According to r2SCAN + spin-orbit coupling, hole carriers in ZnNa2Si2O6 [Fdd2] (remark: The holes are so heavy that they may hop rather than move in bands, which the calculation assumes) has a S at carrier concentration 1e+18 cm⁻³ and T = 300 K of 786 uV/K, a S at carrier concentration 1e+19 cm⁻³ and T = 300 K of 588 uV/K, a S at carrier concentration 1e+20 cm⁻³ and T = 300 K of 390 uV/K and a S at carrier concentration 1e+21 cm⁻³ and T = 300 K of 201 uV/K.
According to r2SCAN + spin-orbit coupling, hole carriers in lead tetraborate (PbB4O7) [Pmn21] has a S at carrier concentration 1e+18 cm⁻³ and T = 300 K of 578 uV/K, a S at carrier concentration 1e+19 cm⁻³ and T = 300 K of 381 uV/K, a S at carrier concentration 1e+20 cm⁻³ and T = 300 K of 195 uV/K and a S at carrier concentration 1e+21 cm⁻³ and T = 300 K of 62 uV/K.
At the HSE06 + spin-orbit coupling level, hole carriers in lithium tetrafluoroaurate (LiAuF4) [C2/c] (remark: The holes are so heavy that they may hop rather than move in bands, which the calculation assumes) shows a S at carrier concentration 1e+18 cm⁻³ and T = 300 K of 772 uV/K, a S at carrier concentration 1e+19 cm⁻³ and T = 300 K of 573 uV/K, a S at carrier concentration 1e+20 cm⁻³ and T = 300 K of 376 uV/K and a S at carrier concentration 1e+21 cm⁻³ and T = 300 K of 183 uV/K.
According to r2SCAN + spin-orbit coupling, hole carriers in ordered Cd0.75Zn0.25O [P-43m] (remark: The undoped crystal's own electrons and holes change the coefficient by 10 μV/K or more up to 10¹⁹ per cm³ at 300 K, up to 10²⁰ at 600 K and up to 10²⁰ at 900 K, and the second set's often at heavier doping and lower temperature too. Those values, of which some even have their sign reversed, hang on the gap, and on giving electrons and holes the same relaxation time. r2SCAN usually makes a gap too narrow. HSE06 gives these bands a gap of 1.21 eV) has a S at carrier concentration 1e+18 cm⁻³ and T = 300 K of 76 uV/K, a S at carrier concentration 1e+19 cm⁻³ and T = 300 K of 470 uV/K, a S at carrier concentration 1e+20 cm⁻³ and T = 300 K of 294 uV/K and a S at carrier concentration 1e+21 cm⁻³ and T = 300 K of 122 uV/K.
According to r2SCAN + spin-orbit coupling, hole carriers in Ga2Ir [Cmcm] (remark: The undoped crystal's own electrons and holes change the coefficient by 10 μV/K or more up to 10²¹ per cm³ at 300 K, up to 10²¹ at 600 K and up to 10²¹ at 900 K, and the second set's often at heavier doping and lower temperature too. Those values hang on the overlap, and on giving electrons and holes the same relaxation time. HSE06 gives these bands no gap) has a S at carrier concentration 1e+18 cm⁻³ and T = 300 K of 1 uV/K, a S at carrier concentration 1e+19 cm⁻³ and T = 300 K of 1 uV/K, a S at carrier concentration 1e+20 cm⁻³ and T = 300 K of 1 uV/K and a S at carrier concentration 1e+21 cm⁻³ and T = 300 K of 0 uV/K.
According to HSE06 + spin-orbit coupling, hole carriers in AlZn2CuTe4 [I-42m] has a S at carrier concentration 1e+18 cm⁻³ and T = 300 K of 453 uV/K, a S at carrier concentration 1e+19 cm⁻³ and T = 300 K of 261 uV/K, a S at carrier concentration 1e+20 cm⁻³ and T = 300 K of 101 uV/K and a S at carrier concentration 1e+21 cm⁻³ and T = 300 K of 32 uV/K.
According to r2SCAN + spin-orbit coupling, electrons in Heusler Ru2TiSn [Fm-3m] (remark: The undoped crystal's own electrons and holes change the coefficient by 10 μV/K or more up to 10¹⁹ per cm³ at 300 K, up to 10²⁰ at 600 K and up to 10²¹ at 900 K, and the second set's often at heavier doping and lower temperature too. Those values, of which some even have their sign reversed, hang on the gap, and on giving electrons and holes the same relaxation time. HSE06 gives these bands a gap of 0.66 eV) has a S at carrier concentration 1e+18 cm⁻³ and T = 300 K of 122 uV/K, a S at carrier concentration 1e+19 cm⁻³ and T = 300 K of -232 uV/K, a S at carrier concentration 1e+20 cm⁻³ and T = 300 K of -306 uV/K and a S at carrier concentration 1e+21 cm⁻³ and T = 300 K of -138 uV/K.
According to HSE06 + spin-orbit coupling, hole carriers in scandium thiophosphate (ScPS4) [P-1] has a S at carrier concentration 1e+18 cm⁻³ and T = 300 K of 597 uV/K, a S at carrier concentration 1e+19 cm⁻³ and T = 300 K of 400 uV/K, a S at carrier concentration 1e+20 cm⁻³ and T = 300 K of 210 uV/K and a S at carrier concentration 1e+21 cm⁻³ and T = 300 K of 76 uV/K.